Calculations on CaY3Mn4O12 in Pm (T = 600 K) with r2SCAN+U yield a cubic forces at classical thermal displacements percent of harmonic of 22, a four phonon percent of heat carrying phonons scattering of 8 and a tunnelling percent of conductivity of 36.
With DFT (r2SCAN), we obtain for LaSc3S6 in P2_1/m (T = 600 K) a cubic forces at classical thermal displacements percent of harmonic of 23, a four phonon percent of heat carrying phonons scattering of 9 and a tunnelling percent of conductivity of 24.
With DFT (r2SCAN), we obtain for SrCu(TeO3)2 in C2/c (at 600 K) a cubic forces at classical thermal displacements percent of harmonic of 25, a four phonon percent of heat carrying phonons scattering of 18 and a tunnelling percent of conductivity of 29.
Calculations on Ti3O in P312 (at 600 K) with DFT (r2SCAN) yield a cubic forces at classical thermal displacements percent of harmonic of 20 and a four phonon percent of heat carrying phonons scattering of 4.
Calculations on CaAgSb in P6_3mc (T = 300 K) with r2SCAN+rVV10 yield a cubic forces at classical thermal displacements percent of harmonic of 22, a four phonon percent of heat carrying phonons scattering of 18 and a tunnelling percent of conductivity of 7.
With DFT (r2SCAN), we obtain for monazite-type calcium sulfate (T = 300 K) a cubic forces at classical thermal displacements percent of harmonic of 13, a four phonon percent of heat carrying phonons scattering of 19 and a tunnelling percent of conductivity of 27.
Calculations on Y4C7 in P21/c (at 300 K) with DFT (r2SCAN) yield a cubic forces at classical thermal displacements percent of harmonic of 15, a four phonon percent of heat carrying phonons scattering of 7 and a tunnelling percent of conductivity of 4.
With r2SCAN+U, we obtain for MgMnTi2O6 in R3 (at 300 K) a cubic forces at classical thermal displacements percent of harmonic of 14, a four phonon percent of heat carrying phonons scattering of 5 and a tunnelling percent of conductivity of 6.
Calculations on BaSr2Te3 in P-3m1 (at 600 K) with r2SCAN+rVV10 yield a cubic forces at classical thermal displacements percent of harmonic of 30, a four phonon percent of heat carrying phonons scattering of 23 and a tunnelling percent of conductivity of 6.
With DFT (r2SCAN), we obtain for Ca6SnO8 in Fm-3m (T = 300 K) a cubic forces at classical thermal displacements percent of harmonic of 17, a four phonon percent of heat carrying phonons scattering of 4 and a tunnelling percent of conductivity of 4.
Calculations on CaBi4Si3O13 in P63 (at 300 K) with DFT (r2SCAN) yield a cubic forces at classical thermal displacements percent of harmonic of 14, a four phonon percent of heat carrying phonons scattering of 30 and a tunnelling percent of conductivity of 65.
With DFT (r2SCAN), we obtain for wadeite-type potassium tetrasilicate (T = 300 K) a cubic forces at classical thermal displacements percent of harmonic of 13, a four phonon percent of heat carrying phonons scattering of 12 and a tunnelling percent of conductivity of 14.
With r2SCAN+U, we obtain for CaMnSi2O6 in C2/c (at 600 K) a cubic forces at classical thermal displacements percent of harmonic of 20, a four phonon percent of heat carrying phonons scattering of 19 and a tunnelling percent of conductivity of 27.
Calculations on SnW2O8 in P2/c (T = 600 K) with DFT (r2SCAN) yield a cubic forces at classical thermal displacements percent of harmonic of 18, a four phonon percent of heat carrying phonons scattering of 8 and a tunnelling percent of conductivity of 11.
Calculations on Gd6BiO12 in R-3 (T = 600 K) with DFT (r2SCAN) yield a cubic forces at classical thermal displacements percent of harmonic of 25, a four phonon percent of heat carrying phonons scattering of 8 and a tunnelling percent of conductivity of 19.
Calculations on ScGa2AlO6 in C2/c (T = 600 K) with DFT (r2SCAN) yield a cubic forces at classical thermal displacements percent of harmonic of 20, a four phonon percent of heat carrying phonons scattering of 7 and a tunnelling percent of conductivity of 12.
Calculations on SrRhGe3 in I4mm (at 600 K) with DFT (r2SCAN) yield a cubic forces at classical thermal displacements percent of harmonic of 28, a four phonon percent of heat carrying phonons scattering of 14 and a tunnelling percent of conductivity of 10.
With r2SCAN+U, we obtain for Ba3MnHf2O9 in P-3m1 (T = 300 K) a cubic forces at classical thermal displacements percent of harmonic of 13, a four phonon percent of heat carrying phonons scattering of 5 and a tunnelling percent of conductivity of 5.
With DFT (r2SCAN), we obtain for GaCr4Se8 in F-43m (at 300 K) a cubic forces at classical thermal displacements percent of harmonic of 18, a four phonon percent of heat carrying phonons scattering of 6 and a tunnelling percent of conductivity of 2.
Calculations on ordered Cd0.25Zn0.75Se in P-4m2 (T = 300 K) with r2SCAN+rVV10 yield a cubic forces at classical thermal displacements percent of harmonic of 22, a four phonon percent of heat carrying phonons scattering of 17 and a tunnelling percent of conductivity of 1.
Calculations on ordered CdTe0.75S0.25 in Pmn2_1 (T = 300 K) with r2SCAN+rVV10 yield a cubic forces at classical thermal displacements percent of harmonic of 24, a four phonon percent of heat carrying phonons scattering of 26 and a tunnelling percent of conductivity of 4.
With r2SCAN+rVV10, we obtain for AgHg2InTe4 in I-42m (T = 300 K) a cubic forces at classical thermal displacements percent of harmonic of 26, a four phonon percent of heat carrying phonons scattering of 41 and a tunnelling percent of conductivity of 12.
With r2SCAN+rVV10, we obtain for thorium triselenide (ThSe3) in P2_1/m (T = 300 K) a cubic forces at classical thermal displacements percent of harmonic of 19, a four phonon percent of heat carrying phonons scattering of 20 and a tunnelling percent of conductivity of 2.
With r2SCAN+rVV10, we obtain for MgPSe2S in C2/m (at 600 K) a cubic forces at classical thermal displacements percent of harmonic of 23, a four phonon percent of heat carrying phonons scattering of 12 and a tunnelling percent of conductivity of 6.
Calculations on Sr3MgIrO6 in R-3c (at 600 K) with DFT (r2SCAN) yield a cubic forces at classical thermal displacements percent of harmonic of 21, a four phonon percent of heat carrying phonons scattering of 9 and a tunnelling percent of conductivity of 26.
Calculations on calcium scandate (CaSc2O4) in Pnma (T = 600 K) with DFT (r2SCAN) yield a cubic forces at classical thermal displacements percent of harmonic of 19, a four phonon percent of heat carrying phonons scattering of 15 and a tunnelling percent of conductivity of 26.
With r2SCAN+U, we obtain for ZnNiGaO4 in C2/c (T = 300 K) a cubic forces at classical thermal displacements percent of harmonic of 15, a four phonon percent of heat carrying phonons scattering of 3 and a tunnelling percent of conductivity of 2.
With DFT (r2SCAN), we obtain for CrBON in Pmc2_1 (T = 300 K) a cubic forces at classical thermal displacements percent of harmonic of 12, a four phonon percent of heat carrying phonons scattering of 5 and a tunnelling percent of conductivity of 1.
With DFT (r2SCAN), we obtain for NiInCr4S8 in F-43m (T = 600 K) a cubic forces at classical thermal displacements percent of harmonic of 24, a four phonon percent of heat carrying phonons scattering of 13 and a tunnelling percent of conductivity of 5.
With DFT (r2SCAN), we obtain for Ba2WMoO8 in I-4 (T = 300 K) a cubic forces at classical thermal displacements percent of harmonic of 14, a four phonon percent of heat carrying phonons scattering of 10 and a tunnelling percent of conductivity of 10.
Calculations on Zn2VO4 in C2/m (T = 300 K) with r2SCAN+U yield a cubic forces at classical thermal displacements percent of harmonic of 17, a four phonon percent of heat carrying phonons scattering of 16 and a tunnelling percent of conductivity of 14.
With DFT (r2SCAN), we obtain for Ba2H3Br in P-3m1 (T = 300 K) a cubic forces at classical thermal displacements percent of harmonic of 20, a four phonon percent of heat carrying phonons scattering of 22 and a tunnelling percent of conductivity of 7.